Calculated properties

We ran r²SCAN+U on Ra2MnO6H6 in P2_1/c and found that its net spin moment is 0.0 Bohr magnetons per atom.
We ran r²SCAN on Ba8AgZn2 in C2/m and found that its net spin moment is 0.1 Bohr magnetons per atom.
We ran r²SCAN on Zn4RuY in F-43m and found that its net spin moment is 0.1 Bohr magnetons per atom.
We ran r²SCAN+U on Cs2KVOF5 in I4mm and found that its net spin moment is 0.1 Bohr magnetons per atom.